At the optB88-vdW level, the ZrAuIn(110) surface in F-43m, No. 216 (d_slab = 20.4 Å) shows a work function φ of 4.3 eV. At the HISS level, a (10-10) slab of Ca3Mg3In2Ga (around 14 Å in thickness, indices relative to the ordered structure's axes, outermost Ca exchanged for Sr) shows a work function φ of 3.0 eV.